First-principles data

monoclinic ZrSc3O (Cm), neutral Va_O (next to 6 Sc), 30-atom host supercell, chemical potentials taken from the elemental phases | hybrid DFT (HSE06) (remark: doubtful: it includes the strain energy of another functional's geometry) | defect formation enthalpy ΔHf: 5.94 eV
cubic Mo3V (Fm-3m), (110) facet, 8.7 Å slab | PET-OMat-S (machine-learned potential) | E_surf: 2.82 J/m^2
cubic PtRh7 (Fm-3m), Pd_Pt, 1 out of 4 | DFT (r2SCAN) | cell length a: 7.633 Å | ⟨d⟩ from the doped site to its 12 NNs: 2.704 Å | per-atom volume change ΔV/V0: -0.105 %
tetragonal Co2YSi2 (I4/mmm) | DFT (LDA) | average DOS within approximately ±0.4 eV of the Fermi level: 0.611 states/eV per atom
Zr2MoB6 (P6/mmm), (10-10) surface, 18.6 Å film | DFT (r2SCAN) | average DOS within approximately ±0.2 eV of the Fermi level: 0.389 states/eV per atom
rhombohedral GaZn3La4 (R-3m), (11-20) facet, 7.8 Å slab | DFT (r2SCAN) (remark: doubtful: the cell's symmetry or starting geometry may have kept it from a lower structure) | distance between the top and bottom atomic planes of the slab: 5.235 Å
ZrF4 (I41/amd), Bi substituting for Zr, 1 in 8 | DFT-PBEsol | M_tot per cell: 1 μB | maximum atom-resolved spin moment: 0.182 μB
orthorhombic CuGeO3 | AM05 (remark: not the ground state; doubtful: the moment doesn't fit the electron count, so bands are partly filled on this k-mesh) | maximum atom-resolved spin moment: 0.466 μB
trigonal PdF3 (P321), (10-10) facet, 15.6 Å slab | r2SCAN+SOC | work function: 8.10 eV
hexagonal Cr2W2CN3 (P-6m2) | MS0 | average DOS within approximately ±0.4 eV of the Fermi level: 0.543 states/eV per atom
trigonal CuMgS2 (P3m1), (11-20) facet, 5.7 Å slab | PET-MAD-S 1.6 (machine-learned potential) | E_surf: 0.57 J/m^2
orthorhombic SrS2O (Aea2) | MS1 | electron effective mass: 1.01 m_e
AuAg14Zn (Amm2), neutral Zn-on-Ag antisite (site 1 of 7), 32-atom cell | DFT-PBEsol | average DOS within approximately ±0.4 eV of the Fermi level: 0.260 states/eV per atom
cubic NiSbTe (P2_13) | MACE-MPA-0 (machine-learned potential) (remark: without LO-TO splitting) | top zone-centre optical mode: 199 1/cm
monoclinic Pb2SeTe (C2/m) | DFT (r2SCAN) | average volume per atom: 32.1 Å³/atom
orthorhombic In2Sc3LuF14 (Imm2) | hybrid DFT (HSE06) | calculated E_gap: 4.97 eV
rhombohedral Na5HCl4 (R-3m), (11-20) facet, 7.8 Å slab | PBEsol+D3 (remark: doubtful: it includes the strain energy of another functional's geometry) | E_surf: 0.53 J/m^2
Ca2Zn4Ga3Si (P-4m2), In substituting for Zn (site 3 of 3), 1 in 12 | DFT-PBEsol | substitution energy: 0.50 eV
IrPdSi2 (P21/m), (010) surface, 8.8 Å film | mBEEF | E_surf: 2.03 J/m^2
monoclinic Al5Cr (C2/c), Pb_Al (next to 9 Al and 3 Cr), 1 out of 30 | DFT (r2SCAN) (remark: doubtful: the run may have ended in a false, metastable or unconverged electronic or spin state) | spin polarization near the Fermi level: 4.20 % | M_tot per cell: 5.812 μB
Ru3Rh2Co7 (P3m1), Ag substituting for Ru (site 1 of 3), 11.1% Ag | DFT-PBEsol | cell length a: 2.605 Å | c-axis length: 24.43 Å | ⟨d⟩ from the doped site to its 12 NNs: 2.611 Å | per-atom volume change ΔV/V0: 1.160 %
Ag3AsS4 (Pmn21), Sb substituting for Ag (site 1 of 2), 1 in 12 | B1WC | calculated largest gap near EF: 1.849 eV | calculated gap between the highest occupied and lowest unoccupied levels: 1.849 eV
hexagonal AlNb4GeC2 (P-6m2) | DFT (r2SCAN) | average volume per atom: 14.5 Å³/atom
tetragonal Al3InP2As2 (P-4m2), Si_Al (next to 2 As and 2 P), 1 out of 12 | DFT (LDA) (remark: doubtful) | M_tot per cell: 0.260 μB | maximum atom-resolved spin moment: 0.070 μB
La2SnO5 (Pbam) | MACE-MPA-0 (machine-learned potential) | bulk modulus: 143 GPa
monoclinic FeSrO2Cl (C2/m), (100) facet, 9.5 Å slab | hybrid DFT (HSE06) (remark: not the ground state) | calculated E_gap: 2.10 eV
tetragonal RhPdSrGe2 (I-4m2), neutral Va_Sr, supercell size: 25 atoms | r2SCAN+rVV10 | average DOS within approximately ±0.4 eV of the Fermi level: 0.544 states/eV per atom
Pd3As (P1), P substituting for As, 1 in 8 | DFT (r2SCAN) | average DOS within approximately ±0.4 eV of the Fermi level: 0.414 states/eV per atom
monoclinic Ca6SSe3Te2 (C2/m) | DFT (r2SCAN) | ΔEf: -2.17 eV atom⁻¹
Na3NiF6 (P21/c), Cl substituting for F (site 2 of 3), 1 in 24 | hybrid DFT (HSE06) | substitution energy: 2.35 eV
triclinic SnRhS (P-1), Sb_S, 1 out of 12 | hybrid DFT (HSE06) (remark: doubtful: it includes the strain energy of another functional's geometry) | substitution energy: 1.13 eV
monoclinic AlMnTe4 (P2/m), 2D sheet, 2-layer-thick film | r2SCAN+rVV10 | magnetic moment per atom: 0.47 μB per atom